DFT results

r²SCAN on HSE06 geometries run on bixbyite In2O3, carbon–vacancy defect pair (C_O–V_O), charge +1, spin 1/2, about C1 symmetry, nucleus: In with 5 O at 2.12 to 2.23 Å and 1 C at 2.45 Å, 2.45 Å from the atom with the most spin (remark: this charge is never the stable one; the isotropic part lacks core polarization) finished: isotropic hyperfine coupling constant a_iso for ¹¹⁵In = 270 MHz, anisotropic ¹¹⁵In hyperfine interaction constant b (A∥ = a + 2b) = 33.8 MHz